DFT results

Within r2SCAN+rVV10, BaSeS3 (Pnma) (at 600 K) is found to have a frequency at 50% cumulative lattice thermal conductivity for 100 nm grains of 39 cm^-1 and a frequency at 90% cumulative lattice thermal conductivity for 100 nm grains of 123 cm^-1. Mg2HgSe3 (Cc) (at 300 K) was studied in r2SCAN+rVV10, where its phonon frequency below which 50% of the heat is carried equals 23 cm^-1 and its phonon frequency below which 90% of the heat is carried equals 99 cm^-1. Within HSE06 + spin-orbit coupling, Al₃Ir (P6₃/mmc, no. 194) is found to have a Seebeck coefficient S of the undoped material at room temperature of -4 μV/K, a Seebeck coefficient S of the undoped material at 600 K of -7 μV/K and a Seebeck coefficient S of the undoped material at 900 K of -8 μV/K. Within HSE06 + spin-orbit coupling, p-type transport in AuCsSe₃ (C2/c, no. 15) is found to have a maximum PF/τ at room temperature of 8.0 ×10¹⁰ W/(m K² s), a maximum PF/τ at 600 K of 22 ×10¹⁰ W/(m K² s) and a maximum PF/τ at 900 K of 32 ×10¹⁰ W/(m K² s). Within DFT (r2SCAN), NiMo₃B₃ (Cmcm, no. 63) is found to have a superconducting gap Δ of 0.028 meV, a λL of 59 nm, a superconducting coherence length of 2300 nm, an electronic specific heat coefficient γ including electron-phonon enhancement of 7.9 mJ/(K² mol of formula units), a spin-summed density of states at the Fermi energy of 0.36 per eV per atom and an ωp of 3.9 eV. TiNa₄O₄ (P1̄, no. 2) was studied in DFT (r2SCAN), where its vibrational contribution to the free energy at 50 K equals 57 meV per atom, its vibrational contribution to the free energy at 100 K equals 55 meV per atom, its vibrational contribution to the free energy at 200 K equals 45 meV per atom, its vibrational contribution to the free energy at 298 K equals 26 meV per atom, its vibrational contribution to the free energy at 600 K equals -70 meV per atom and its vibrational contribution to the free energy at 1000 K equals -254 meV per atom. Within DFT (PBEsol), NiCo₃ (Pm3̄m, no. 221) is found to have a current-weighted MFP at room temperature of 67 nm and a current spin polarization (majority spin positive) of 92 %. Within r2SCAN+U and HSE06, MnHfS₃O₁₂ (R3c, no. 161) is found to have a highest longitudinal piezoelectric constant e of 0.12 C/m2, a largest longitudinal piezoelectric modulus d of 2.0 pC/N, a largest shear piezoelectric strain coefficient of 4.0 pC/N, a hydrostatic piezoelectric strain coefficient (magnitude) of 1.0 pC/N, a maximum longitudinal piezoelectric voltage coefficient of 32.6 mV m/N and a largest squared thickness coupling factor of 0.3 %. G-phase Al₁₂Mn was studied in DFT (r2SCAN), where its V/N equals 15.9 Å^3/atom. Within DFT (r2SCAN), TaMg₂LaN₄ (Pmn2₁, no. 31) (at 600 K) is found to have a frequency at 50% cumulative lattice thermal conductivity for 100 nm grains of 65 cm^-1 and a frequency at 90% cumulative lattice thermal conductivity for 100 nm grains of 262 cm^-1. P-type transport in Sc₂O₅Se (P2₁/c, no. 14) was studied in r2SCAN + spin-orbit coupling (remark: The holes are so heavy that they may hop rather than move in bands, which the calculation assumes), where its maximum PF/τ at room temperature equals 5.7 ×10¹⁰ W/(m K² s), its maximum PF/τ at 600 K equals 10 ×10¹⁰ W/(m K² s) and its maximum PF/τ at 900 K equals 12 ×10¹⁰ W/(m K² s). Within r2SCAN + spin-orbit coupling, defect chalcopyrite In₂ZnTe₄ is found to have a σa/τ (undoped, 600 K) of 5.8e-05 ×10¹⁸ per Ω m s, a σa/τ (undoped, 900 K) of 0.0052 ×10¹⁸ per Ω m s, a conductivity-to-relaxation-time ratio (undoped, c direction, 600 K) of 4.2e-05 ×10¹⁸ per Ω m s and a conductivity-to-relaxation-time ratio (undoped, c direction, 900 K) of 0.0035 ×10¹⁸ per Ω m s. Within DFT (r2SCAN), Cr₅TlS₈ (C2/m, no. 12) is found to have a total magnetic moment per atom of 0.00 μ_B/atom. AlNdBa₂O₅ (P2₁, no. 4) was studied in DFT (r2SCAN), where its n for E ∥ (θ = 37° from z, φ = 0° from x) equals 1.899, its refractive index nb (E ∥ b) equals 1.923 and its n for E ∥ (θ = 53° from z, φ = 180° from x) equals 1.952. Within DFT (r2SCAN), Sr4IrO6 (R-3c) is found to have a thermal expansion coefficient along the a axis at room temperature of 12.3 10⁻⁶/K, an αb (300 K) of 12.3 10⁻⁶/K and a lattice thermal expansion coefficient (1/c)(dc/dT) at room temperature of 12.9 10⁻⁶/K. Holes in ZrRhSb (F-43m) was studied in HSE06 + spin-orbit coupling, where its Seebeck coefficient at 900 K and a carrier concentration of 1e+18 cm⁻³ equals 683 μV/K, its Seebeck coefficient at 900 K and a carrier concentration of 1e+19 cm⁻³ equals 486 μV/K, its Seebeck coefficient at 900 K and a carrier concentration of 1e+20 cm⁻³ equals 294 μV/K and its Seebeck coefficient at 900 K and a carrier concentration of 1e+21 cm⁻³ equals 138 μV/K. TiLiSi₂O₆ clinopyroxene (C2/c, no. 15) was studied in hybrid DFT (HSE06), where its electronic contribution to the dielectric constant equals 3.04, its index of refraction (n) equals 1.74, its birefringence Δn equals 0.020, its optical reflectivity at photon energies below Eg equals 0.073 and its electronic polarizability equals 10.3 Å³ per formula unit. HoKRb₂F₆ (P2₁/c, no. 14) was studied in DFT (r2SCAN), where its √⟨u_a²⟩ of Ho at 298 K equals 0.113 Å, its u_rms(Ho) along b at 298 K equals 0.109 Å, its rms thermal displacement of Ho atoms parallel to c at 298 K equals 0.113 Å, its √⟨u_a²⟩ of F at 298 K equals 0.184 Å, its u_rms(F) along b at 298 K equals 0.183 Å and its rms thermal displacement of F atoms parallel to c at 298 K equals 0.191 Å. Conduction electrons in chalcopyrite SnBeP₂ was studied in HSE06 + spin-orbit coupling, where its Seebeck coefficient at 900 K and a carrier concentration of 1e+18 cm⁻³ equals -633 μV/K, its Seebeck coefficient at 900 K and a carrier concentration of 1e+19 cm⁻³ equals -436 μV/K, its Seebeck coefficient at 900 K and a carrier concentration of 1e+20 cm⁻³ equals -249 μV/K and its Seebeck coefficient at 900 K and a carrier concentration of 1e+21 cm⁻³ equals -120 μV/K. InBa₂AsSe₅ (Cmc2₁, no. 36) was studied in r2SCAN+rVV10, where its energy of the nonpolar reference structure relative to the polar phase equals 87.1 meV per atom. Within DFT (r2SCAN), BiCa₂O₄ (Pbam, no. 55) is found to have a dω_max/dP of 4.7 cm-1/GPa, a Grüneisen constant of the highest-frequency vibration of 1.04, a lowest mode Grüneisen parameter γi, excluding modes below 50 cm-1 of 0.4 and a K0 of 109 GPa. AuRhS2 (R-3m) was studied in r2SCAN + spin-orbit coupling (remark: The undoped crystal's own electrons and holes change the coefficient by 10 μV/K or more up to 10¹⁸ per cm³ at 600 K and up to 10¹⁹ at 900 K, and the second set's often at heavier doping and lower temperature too. Those values, of which some even have their sign reversed, hang on the gap, and on giving electrons and holes the same relaxation time. r2SCAN usually makes a gap too narrow. HSE06 gives these bands a gap of 1.53 eV), where its Seebeck coefficient S of the undoped material at 600 K equals -428 μV/K and its Seebeck coefficient S of the undoped material at 900 K equals -292 μV/K. Within DFT (r2SCAN), Zn₄O₃S (I4̄2m, no. 121) is found to have an ordinary refractive index of 2.203 and a refractive index for light polarized along the c axis of 2.236. Within r2SCAN + spin-orbit coupling, conduction electrons in BiGa₃B₄O₁₂ (R32, no. 155) is found to have a Seebeck coefficient at 900 K and a carrier concentration of 1e+18 cm⁻³ of -792 μV/K, a Seebeck coefficient at 900 K and a carrier concentration of 1e+19 cm⁻³ of -593 μV/K, a Seebeck coefficient at 900 K and a carrier concentration of 1e+20 cm⁻³ of -395 μV/K and a Seebeck coefficient at 900 K and a carrier concentration of 1e+21 cm⁻³ of -193 μV/K.